Calculated properties

Hf₂N₆Ti₃Zr (P3m1), Ta_Hf center (site 2 of 2), 1 out of 8 by r2SCAN+D3(BJ) (remark: doubtful: the average over energy may be far from the value at the Fermi level itself, and can even change the other way) -> average DOS within approximately ±0.4 eV of the Fermi level 0.312 states/eV per atom
ordered Sn₀.₁Ge₀.₈Si₀.₁ (R3m), Al_Ge center (site 4 of 8), 1 out of 24 by DFT (LDA) -> average DOS within approximately ±0.4 eV of the Fermi level 0.122 states/eV per atom
Ni6AgS8 (R-3), neutral S vacancy (next to 4 Ni), 30-atom cell by r2SCAN+rVV10 -> average DOS within approximately ±0.4 eV of the Fermi level 0.509 states/eV per atom
IrPtRhY₃Zn₃ (P3), neutral V_Y center, supercell size: 27 atoms by hybrid DFT (HSE06) -> average DOS within approximately ±0.4 eV of the Fermi level 0.382 states/eV per atom